r2SCAN run on Ba6Mn5OS15 (C2221) finished: nearest-neighbour bond length d(Mn–O) = 1.84 Å, nearest-neighbour bond length d(Mn–S) = 2.29 Å, nearest-neighbour bond length d(Ba–S) = 3.11 Å
r2SCAN+rVV10 run on Ba2Sc2Sb2S (I4/mmm) finished: plasma frequency = 2.11 eV, rms electron group velocity at EF = 2.34 ×10⁵ m/s, bulk resistivity × electron mean free path = 29.6 ×10⁻¹⁶ Ω m², minimum unscreened plasma frequency = 1.49 eV, max. plasma freq. = 2.36 eV, figure of merit ρλ along the optimal transport axis = 24.4 ×10⁻¹⁶ Ω m²
r2SCAN run on YNi4Pt (F-43m) finished: magnetization M = 0.3 μB per atom
r2SCAN run on KPuTiO5 (C2/c) finished: hole effective mass at 7° from the c axis = 1.7 m0, valence-band hole effective mass at an angle of 7° to the reciprocal axis a* = 6.7 m0, b-axis hole effective mass = 8.4 m0